Computed values

C6H6N2O2Se in P-1; r2SCAN+rVV10; CBM effective mass 2.22 m_0
cubic PuSi3 in Pm-3m; DFT (PBEsol) (remark: not the ground state); lowest optical phonon frequency at Γ (imaginary shown as negative) 166.0 1/cm